N_O defect in a-In-Ga-Zn-O with a cation ratio of In:Ga:Zn = 1:2:1, at an O site originally bonded to Ga at 1.84 Å, Zn at 1.88 Å, Ga at 1.88 Å
functional: DD-PBE0
remark: a learned potential made the glass; not checked against measurements, and a related check on crystals missed; a single hole may be bound too weakly; one site in one model; may include the glass's own relaxation
(+1/0) level's depth below the conduction band minimum: 0.69 eV
(0/-1) level's depth below the conduction band minimum: 1.24 eV
(+1/0) level relative to the valence band maximum: 3.25 eV
(0/-1) level relative to the valence band maximum: 2.70 eV

layered hexagonal (held flat) GaN with La on 33.3% of the cation sites, clamped to the wurtzite phase's (0001) plane at +3% biaxial strain, one quasi-random Ga32La16N48 cell
functional: r2SCAN meta-GGA
remark: not checked against measurements
unit-cell edge length a: 3.548 Å
lattice constant c: 5.540 Å

gaseous InO, name: indium monoxide
functional: ωB97M-V without VV10//ωB97X-D3(BJ)
molecular dipole moment: 2.94 D

gas-phase reaction [BCl2(SH)]2 → 2 BCl2(SH)
functional: r2SCAN-D4//PBE0-D3(BJ)
remark: not checked against measurements
dissociation enthalpy (T = 298 K): -3.2 kJ mol⁻¹

the gas-phase reaction Cu(acac)(CO) → Cu(acac) + CO, acac: acetylacetonato
functional: a collision-limit estimate on ωB97M(2)//PBE0-D3(BJ)
remark: not checked against measurements
common logarithm of an upper bound on the high-pressure-limit rate constant in s⁻¹ at 200 °C: -1.4
common logarithm of an upper bound on the high-pressure-limit rate constant in s⁻¹ at 300 °C: 1.9
common logarithm of an upper bound on the high-pressure-limit rate constant in s⁻¹ at 400 °C: 4.3

polar orthorhombic ZrO2 (space group Pca2_1) with 3.12% of the cations replaced by Ta and 1.56% of the anions replaced by N, stress-free, one quasi-random Zr31TaO63N cell, uniform polarization reversal with oxygen crossing the cation planes, through Pbcm
functional: DFT-LDA
remark: the same calculation in r2SCAN+rVV10 missed its lab check; real films switch at far lower fields
intrinsic coercive field for forward switching, from the steepest slope of the energy path: 15.4 MV/cm
theoretical intrinsic coercivity from the steepest slope of the polarization-reversal path, backward: 15.1 MV/cm

Ru(0001) (clean surface), N atom (in NH2; bonded to 2 H, and to 2 Ru of the surface) of the adsorbed product of the step NH3 → NH2* + H* (NH3 dissociates at a bond to H), coverage 0.99 per nm²
functional: RPBE ΔSCF on r2SCAN+rVV10 geometries
remark: not checked against measurements; the product may have lower forms
shift in N 1s core ionisation energy (binding energy plus adsorbate-free surface work function) relative to nitrogen attached to 3 H in NH3 gas: -2.58 eV

amorphous indium gallium zinc oxide with an atomic ratio of In:Ga:Zn = 1:3:2, In atom (bonded to 6 O at 2.13 to 2.24 Å), defect-free, quenched sample 4
functional: r2SCAN with semicore states
remark: such values missed their lab check, which had only other elements; a learned potential made the glass; the sign means little, as η is near 1
¹¹⁵In NMR quadrupolar coupling parameter C_Q: 148 MHz

single gas-phase pair of neutral Ar and Pb atoms, lowest electronic state found, classical scattering by the repulsive part of the potential, by centre-of-mass energy
functional: scalar-relativistic MP2
remark: not checked against measurements
transport cross section at 100 eV: 4.93 Å²
transport cross section at 300 eV: 2.95 Å²
transport cross section at 1000 eV: 1.57 Å²
transport cross section at 3000 eV: 0.803 Å²

amorphous HfO2 with 6.7 OH per nm², reaction O-H* + PH2(tBu) → O-PH(tBu)* + H2 (PH2(tBu) = (tert-butyl)phosphine), 1.19 nm² cell
functional: rev-vdW-DF2//r2SCAN+rVV10
remark: not checked against measurements; one patch of a glass that a learned potential made; other bonds change too; the gaseous product is hardly bound there
ΔEr for forming the adsorbed products from the non-interacting reactants: 0.71 eV

Si0.5Ge0.5(100)-(2×1), with one H on each dimer atom, inhibitor layer of aniline (bound by aniline → C6H6N* + H*, opening a bond of the surface), 1.22 nm² cell
functional: rev-vdW-DF2//r2SCAN+rVV10
remark: r2SCAN+rVV10 missed its lab check on layers' densities and losses; this layer may not form
saturation density of molecules, until sites are exhausted or further molecules bind over 0.5 eV more weakly than the first: 3.3 molecules per nm²

Al(CH3)2ClI* → Al(CH3)ClI* + CH3* on Al/Sc-terminated Al3Sc(111)
functional: RPBE//rev-vdW-DF2
remark: this method puts whole depositions too far uphill
energy change of the surface reaction, each species adsorbed on its own: -0.17 eV

amorphous indium gallium zinc oxide with an atomic ratio of In:Ga:Zn = 3:1:1, O atom (bonded to 3 In and 1 Zn at 1.92 to 2.44 Å), defect-free, quenched sample 1
functional: LAK on r2SCAN geometries
remark: such values missed their lab check; a learned potential made the glass
¹⁷O QCC (C_Q): 2.81 MHz

gas-phase ion-pair formation e⁻ + WOF4(OMe2) → WF4(OMe2)⁺ + O⁻ + e⁻
functional: ωB97M-V//ωB97X-D3(BJ)
remark: not checked against measurements
thermochemical reaction threshold ΔE(0 K): 12.94 eV

single gas-phase pair of neutral Na and Ca atoms, lowest electronic state found, head-on collision, by centre-of-mass energy
functional: scalar-relativistic ωB97M-V
remark: not checked against measurements
minimum internuclear distance at a collision energy of 1 eV: 2.499 Å
minimum internuclear distance at a collision energy of 3 eV: 2.040 Å
minimum internuclear distance at a collision energy of 10 eV: 1.538 Å
minimum internuclear distance at a collision energy of 30 eV: 1.211 Å
minimum internuclear distance at a collision energy of 100 eV: 0.864 Å
minimum internuclear distance at a collision energy of 300 eV: 0.610 Å

otherwise H-passivated Si(001)-(2×1) surface, band of the umbrella of SiH3 bonded to Si (one mode per cell) at the reacting site after the step Si2H6(g) → Si2H5* + H* (at the two atoms of one dimer (bare Si and bare Si)), 2.4 nm² cell
functional: DFT (PBEsol)
remark: the product may have lower forms
harmonic vibrational wavenumber ν̃: 812 cm⁻¹